Calculated properties

With RPBE//rev-vdW-DF2, we obtain for the dissociation of adsorbed CH$_{2}$CCHC into adsorbed CHCCHC and H on Ir(100) an energy barrier for the surface reaction from the adsorbed initial state of 0.14 eV. With B3LYP-D4/C-PCM, we obtain for the first transition state for cleavage of the Ge–O bond in the GeO$_{2}$ cluster model Ge(OH)$_{3}$-OGe(OH)$_{3}$ by HF$_{2}$⁻ in aqueous solution (no further explicit waters, etchant at 1 mol/L, associative path; at this point: Ge-F forms) a Ge(central)–O(leaving) bond length of 1.787 Å, an unsigned wavenumber of the imaginary mode of 67 cm^-1, a bond-forming Ge–F distance of 2.277 Å and an attack angle relative to the bond to the leaving group of 84 degrees. Calculations on cleavage through a sheet of interstitial H in the (0001) plane of silicon carbide (space group P6$_{3}$mc, no. 186) (4H, guest density 6.1 H per nm², i.e. 1 per 2 primitive cells of the plane, neutral cell, separation between atomic planes 1.89 Å apart, exposing Si on one side and C on the other) with r²SCAN (remark: not checked against measurements) yield an ideal cleavage strength (rigid separation) of 26.5 GPa and a change in peak cohesive stress (σ$_{max}$ − σ$_{max}$,pure)/σ$_{max}$,pure of -53.8 %. With CCSD(T)//ωB97X-D3(BJ), we obtain for the gas-phase dissociative ionization e⁻ + HiPr-fmd → CH3CHNCHNHCH(CH3)2⁺ + CH3 + 2 e⁻ (parent molecule: N,N'-diisopropylformamidine) a thermodynamic threshold energy at 0 K of 8.82 eV. Calculations on diffusion of N toward the bulk at the Si/Ti-terminated Ti$_{5}$Si$_{3}$(0001) surface (nitrogen at 2.1 atoms per nm², moving from its lowest energy minimum at depths up to 2.15 Å to its lowest at depths of 2.15 to 4.3 Å) with rev-vdW-DF2 (remark: not checked against measurements) yield an overall ΔE‡ (no ZPE correction) of 3.40 eV, a zero-point energy correction to the barrier of -0.02 eV and a pre-exponential factor at 300 °C of 8.1e+12 s⁻¹. Calculations on an F atom (in ClF; bonded to Cl) of reacted ClF3 (split into ClF (on La) and 2 × F (on La)) on hexagonal La$_{2}$O$_{3}$ with a bare (0001) surface (adsorbate coverage of 0.83 per nm²) with r2SCAN on r2SCAN+rVV10 geometries (remark: other products may be lower; a little less sure, as it converged slowly) yield a final-state Bader charge of F, including the core-hole charge of 0.06 e and a screening electrons gained by the adsorbate with the core hole (Bader count, which overstates charge transfer) of 0.54. Calculations on the reaction O-H* + Si2Cl6 → O-Si(SiCl3)Cl2* + HCl (first ligand exchange; SiCl3 = trichlorosilyl) on hydroxylated bixbyite In$_{2}$O$_{3}$(111) with 3.4 bridging OH/nm² (1.78 nm² surface cell) with ωB97M-V//r2SCAN+rVV10 (remark: r2SCAN+rVV10 missed its lab check on barriers; a more strongly bound state lies off this path; other bonds change too) yield an activation barrier from the adsorbed state of 0.61 eV. Calculations on the point defect $\mathrm{Ru_{C}}$ in diamond (carbon) (charge +1, spin 1/2, about D2d symmetry, nucleus: C with 4 C at 1.51 to 1.56 Å, 2.58 Å from the atom with the most spin, mean of 8 alike) with PBEsol on HSE06 geometries (remark: another electronic state than HSE06's; not a gapped ground state in this method) yield an isotropic ¹³C hyperfine coupling constant of 3.36 MHz, a dipolar ¹³C hyperfine coupling constant T (A∥ = a$_{iso}$ + 2T) of 0.61 MHz and a spin-up minus spin-down electron count in the atom's Voronoi cell of 0.005 electrons. Calculations on interstitial O atom in the vicinity of the a-SiO$_{2}$/a-InGaZnO$_{4}$ interface (1.2 Å into the amorphous InGaZnO4 from interface 1, bonded to 1 In + 1 O at charge +2, bonded to 2 Ga + 1 In at charge -2) with HSE06 (remark: one site in one model; this method missed its lab check) yield a Fermi-contact term A$_{iso}$ for O-17, atom of highest spin density, q = -1 of -58.1 MHz. Calculations on the band of the antisymmetric deformation of CH3 bonded to Pt (mixed with the antisymmetric deformation of CH3 bonded to two Mo and Pt; 2 modes per cell) at the reacting site after the step Pt(MeCp)Me3 → Pt(MeCp)Me2* + Me* on pristine Mo(110) (cell area 1.1 nm²) with rev-vdW-DF2 (remark: such values missed their lab check in r2SCAN+rVV10; other bonds also changed, which the equation doesn't show; the product may have lower forms) yield an intensity-weighted ⟨ν̃_harm⟩ of 1404 cm^-1. With HSE06+rVV10 on r2SCAN+rVV10 geometries, we obtain for single Pb atom on Se-deficient freestanding monolayer 1H-WSe$_{2}$, two neighbouring Se atoms removed from the top surface (remark: the same calculation in r2SCAN+rVV10 missed its lab check) an E$_{ads}$ at the most favorable site, referenced to the isolated atom, positive for binding of 3.41 eV, a saddle-point energy for permeation relative to the free atom of 2.66 eV, an energy of the lowest-energy site referenced to the adatom on the pristine sheet of -2.46 eV and a relative energy of the pass-through transition state (zero: adatom on pristine sheet) of 3.61 eV. With HISS, we obtain for the $\mathrm{V_{As}}$–$\mathrm{C_{As}}$ complex in cubic gallium(III) arsenide (M$_{tot}$ = 1 μ_B at q = -1, M$_{tot}$ = 0 μ_B at q = -2) (remark: one charge is never the lowest (negative U); the pair isn't bound at some charges; such values missed their lab check) a vertical optical ionization energy, electron to the conduction band, initial charge state -2 of 1.17 eV and a vertical photoluminescence energy for hole capture at charge -2 of 0.55 eV.